Calculated properties

| crystal | case | method | remark | result |
|---|---|---|---|---|
| gallium zinc oxide (amorphous, 5 Ga per 1 Zn) | Ga atom (bonded to 5 O; 3.31 Å from the defect) at an O vacancy with one H 3.9 Å away (charge -1; as H on metal; the missing O was bonded to 2 Ga and 2 Zn; the metals nearest to the vacant site are Ga at 1.4 Å, Ga at 1.7 Å, Ga at 2.1 Å, Ga at 3.0 Å and Ga at 3.6 Å) | LAK on r2SCAN geometries | such values missed their lab check; a learned potential made the glass; metals trap two of the electrons | ⁷¹Ga QCC (C_Q) -31.0 MHz |
| a-Ga2O3 | Ga atom (bonded to 4 O; 3.41 Å from the defect) at interstitial H (charge -1; as H on metal; nearest metals Ga at 1.6 Å, Ga at 1.9 Å, Ga at 2.9 Å, Ga at 3.0 Å and Ga at 3.4 Å) | HSE06 on r2SCAN geometries | such values missed their lab check; a learned potential made the glass; usually not the lowest form at this charge; includes a lasting rearrangement of the glass | ⁷¹Ga QCC (C_Q) -28.8 MHz |
| indium gallium oxide (amorphous, 1 In per 5 Ga) | Ga atom (bonded to 5 O; to 4 O without the defect; 3.73 Å from the defect) at interstitial H (charge +1; as a hydroxyl; nearest metals Ga at 2.3 Å, Ga at 2.6 Å, Ga at 2.8 Å, Ga at 2.8 Å and Ga at 2.8 Å) | r2SCAN | such values missed their lab check; a learned potential made the glass; the sign means little, as η is near 1 | ⁷¹Ga QCC (C_Q) -15.6 MHz; EFG asymmetry parameter η 0.92 |
| indium gallium oxide (amorphous, 1 In per 2 Ga) | Ga atom (bonded to 5 O at 1.81 to 2.03 Å), defect-free, melt-quenched sample 8 | r2SCAN with semicore states | such values missed their lab check; a learned potential made the glass | ⁷¹Ga QCC (C_Q) -26.2 MHz |
| amorphous In-Ga-Zn oxide (In:Ga:Zn = 1:4:1) | Ga atom (bonded to 4 O at 1.81 to 1.92 Å) (the lower in coupling of 2 such), defect-free, quenched sample 3 | r2SCAN with semicore states | such values missed their lab check; a learned potential made the glass | ⁷¹Ga QCC (C_Q) -21.0 MHz |
| amorphous Ga-Zn oxide (Ga:Zn = 2:1) | Ga atom (bonded to 4 O at 1.81 to 1.96 Å) (the lower in coupling of 2 such), defect-free, quenched sample 4 | LAK on r2SCAN geometries | such values missed their lab check; a learned potential made the glass | ⁷¹Ga QCC (C_Q) 19.7 MHz |
| amorphous In-Ga-Zn oxide (In:Ga:Zn = 2:3:1) | Ga atom (bonded to 5 O; 3.44 Å from the defect) at interstitial H (charge +1; as a hydroxyl; nearest metals Zn at 2.5 Å, In at 2.7 Å, Zn at 2.7 Å, In at 2.8 Å and Ga at 3.1 Å) | LAK on r2SCAN geometries | such values missed their lab check; a learned potential made the glass; includes a lasting rearrangement of the glass; the sign means little, as η is near 1 | ⁷¹Ga QCC (C_Q) -17.2 MHz |